DFT results

* RhIn2 in Fm-3m, no. 225: r²SCAN resistivity at 300 K 7.9 μΩ cm
* V6RuMo in P4/mmm, no. 123: r²SCAN resistivity at 300 K 12.3 μΩ cm
* TiSnTe in P4/nmm, no. 129: GGA-PBEsol (remark: doubtful) resistivity at 300 K 49.5 μΩ cm
* Cu3InSnSe2 in R-3m, no. 166: GGA-PBEsol resistivity at 300 K 56.6 μΩ cm
* ZrTa2MoB4 in Pmm2, no. 25: r²SCAN resistivity at 300 K 24.8 μΩ cm
* Zr4O2SbS in P-6m2, no. 187: GGA-PBEsol resistivity at 300 K 97.5 μΩ cm
* Zr2NbVN4 in Pmm2, no. 25: GGA-PBEsol resistivity at 300 K 38.8 μΩ cm
* fluorite-type NiSi2, biaxial ε∥ = +1%, (001) plane: r²SCAN resistivity at 300 K 11.5 μΩ cm [experiment: unstrained NiSi2 (Fm-3m): resistivity = 50 μΩ cm (approximate value, silicide formed at 750 C)]
* NbRuMo2 in Imm2, no. 44: GGA-PBEsol resistivity at 300 K 31.9 μΩ cm
* TaNb2Al in P4/mmm, no. 123: r²SCAN resistivity at 300 K 29.5 μΩ cm
* Pt2PdGa in Fmmm, no. 69: GGA-PBEsol resistivity at 300 K 21.8 μΩ cm
* Ga2NP in P3m1, no. 156, biaxial ε∥ = +1.2%, (10-10) plane: GGA-PBEsol (remark: doubtful) resistivity at 300 K 41.9 μΩ cm
* Ba2CuAg in R3m, no. 160: GGA-PBEsol resistivity at 300 K 25.6 μΩ cm
* V6WSn in Pm-3, no. 200: GGA-PBEsol resistivity at 300 K 58.8 μΩ cm
* AgCu2Sn in I-4m2, no. 119: GGA-PBEsol resistivity at 300 K 7.7 μΩ cm
* ZrMo5Ge2 in P-4m2, no. 115: GGA-PBEsol resistivity at 300 K 27.5 μΩ cm
* Sc3Si2 in P4/mbm, no. 127: r²SCAN resistivity at 300 K 60.5 μΩ cm
* BaNiSn2Ge in I4mm, no. 107, at the lattice parameters of SrNiSn2Ge: GGA-PBEsol resistivity at 300 K 20.5 μΩ cm
* BaGa4 in I4/mmm, no. 139: r²SCAN resistivity at 300 K 22.3 μΩ cm
* PtB in I4/mmm, no. 139: GGA-PBEsol resistivity at 300 K 9.1 μΩ cm
* NbVMo2 in Fm-3m, no. 225: r²SCAN resistivity at 300 K 6.0 μΩ cm
* Sc3Zn4Si2 in P-62m: r²SCAN resistivity at 300 K 36.3 μΩ cm
* Sc2SiSe in P4/mmm: GGA-PBEsol resistivity at 300 K 17.6 μΩ cm
* Pt2CuAl in Pmmm, no. 47: GGA-PBEsol resistivity at 300 K 4.5 μΩ cm